## BAl2N3 (space group P3m1)
GW (G0W0 from PBE) results
calculated Eg^dir: 5.491 eV

## RbKCd2F6 (space group P4/mmm), lattice fixed to that of RbKHg2F6
HSE06@PBE results
calculated Eg^dir: 6.415 eV